{"compound": "the reaction Ru(CH2CHCHCH2)(PhEt)* → Ru(cyclo[C(CH2CH2)CHCHCHCHCH])(CH2CHCHCH2)* + H* on Ru(10-15) precovered with 5.9 NH per nm²", "system": "1.69 nm² cell, PhEt: ethylbenzene", "method": "harmonic transition-state theory on optB88-vdW//rev-vdW-DF2", "remark": "the same calculation in rev-vdW-DF2 missed its lab check on clean surfaces' barriers; the barrier may be far too high, as the path may not begin at the reactant's lowest pose; the layer rearranges into a higher form than its reference, and a lower one may exist; the search may have missed a lower arrangement of the layer; may be too fast, as any rise to the separated fragments isn't counted", "log10(reaction probability per collision from the gas) at 300 °C, site blocking by the layer ignored": 0.0}
{"compound": "the reaction MoH2Cp2* → MoHCp2* + H* on Mo(110) precovered with 11.4 O per nm²", "system": "1.75 nm² cell", "method": "harmonic transition-state theory on rev-vdW-DF2", "remark": "this method missed its lab check on clean surfaces' barriers; the layer has a lower arrangement that the search missed; the barrier may be far too high, as the path may not begin at the reactant's lowest pose; the layer rearranges into a higher form than its reference, and a lower one may exist; only an estimate, as no saddle converged; may be too fast, as any rise to the separated fragments isn't counted", "log10(reaction probability per collision from the gas) at 300 °C, site blocking by the layer ignored": 0.0}
{"compound": "reaction Rh(acac)(cod)* → Rh(cyclo[CH2CH2CHCHCH2CHCHCH])(acac)* + H* on Rh(211) precovered with 7.3 CO per nm²", "system": "1.78 nm² cell, acac: acetylacetonate, cod: 1,5-cyclooctadiene", "method": "harmonic transition-state theory on optB88-vdW//rev-vdW-DF2", "remark": "the same calculation in rev-vdW-DF2 missed its lab check on clean surfaces' barriers; any barrier to entering the layer is left out; may be too fast, as any rise to the separated fragments isn't counted", "log10(reaction probability per collision from the gas) at 300 °C, site blocking by the layer ignored": -1.6}
{"compound": "reaction IrCp(CO)2* → IrCp(CO)* + CO* on Ir(211) precovered with 5.5 H per nm²", "system": "1.82 nm² cell", "method": "harmonic transition-state theory on optB88-vdW//rev-vdW-DF2", "remark": "the same calculation in rev-vdW-DF2 missed its lab check on clean surfaces' barriers; may be too fast, as any rise to the separated fragments isn't counted", "log10(reaction probability per collision from the gas) at 300 °C, site blocking by the layer ignored": 0.0}